Calculated properties

| crystal | system | method | remark | result |
|---|---|---|---|---|
| Li/Ti co-doped rocksalt GaN with 2.08% Li and 4.17% Ti on the cation sites | stress-free, one quasi-random Ga45Ti2LiN48 cell | PBEsol | not checked against measurements | lattice parameter a 4.223 Å |
| layered hexagonal (held flat) AlN with Zn on 25% of the cation sites and Ge on 25% of the cation sites | stress-free, one quasi-random Al24Zn12Ge12N48 cell | r2SCAN | not checked against measurements | lattice parameter a 3.309 Å; c-axis lattice constant 4.420 Å |
| HfO2 (polar orthorhombic, No. 29) doped with Ca and Ta on 6.25% and 12.5% of the cation sites respectively | stress-free, one quasi-random Hf26Ta4Ca2O64 cell | LDA | not checked against measurements | lattice parameter a 5.179 Å; cell parameter b 4.974 Å; c-axis lattice constant 5.016 Å |
| perovskite BaZrO3 with 1 Bi for Ba and 1 K for Ba in 8 formula units | lowest arrangement found, stress-free, space group Pm, pseudocubic axes a ≤ b ≤ c | PBEsol | not checked against measurements | lattice parameter a 4.151 Å; unit-cell edge length b 4.179 Å; c lattice parameter 4.190 Å; V/f.u. 72.68 Å^3; ⟨B–X–B⟩ angle (B = octahedral cation, X = bridging anion) 170.0 degrees; maximum lattice angle deviation from 90° 0.3 degrees |